Compound & Space group & Method & Formation energy from the elements [eV/atom] \\
\hline
Hf3Pd4Bi4 & I-42m & r2SCAN & -0.51 \\
CsSbO(OH)4 & P-1 & HSE06 & -1.33 \\
orthorhombic lithium orthothiostannate & - & r2SCAN & -1.21 \\
MgIr5Zn2B2 & P4/mbm & r2SCAN & -0.23 \\
P1 Ru1 Sb1 & Pmn2$_{1}$ & r2SCAN+rVV10 & -0.44 \\
Ca1 Na1 Nb1 S4 & Pnma & r2SCAN+rVV10 & -1.52 \\
Ag2 Cd1 Cs2 & R$\bar{3}$m & r2SCAN & -0.04 \\
Br1 O2 Pb1 Sb1 & Cmcm & r2SCAN+rVV10 & -1.39 \\
Ca1 Cl5 Nb1 O1 & P1 & r2SCAN+rVV10 & -2.21 \\
Ag3 O1 & P$\bar{3}$1m & r2SCAN+rVV10 & -0.14 \\
Mg1 Te3 Th1 & Cmcm & r2SCAN & -1.29 \\
Fe4AlB4 & Immm & r2SCAN & -0.29 \\
Al12 O21 Sr8 Te2 & Cm & r2SCAN & -3.01 \\
K3ZnH5 & I4/mcm & r2SCAN+rVV10 & -0.33 \\
Al1 In1 P2 & Pna2$_{1}$ & r2SCAN & -0.56 \\
PtAl6 & P4/mmm & r2SCAN+rVV10 & -0.32 \\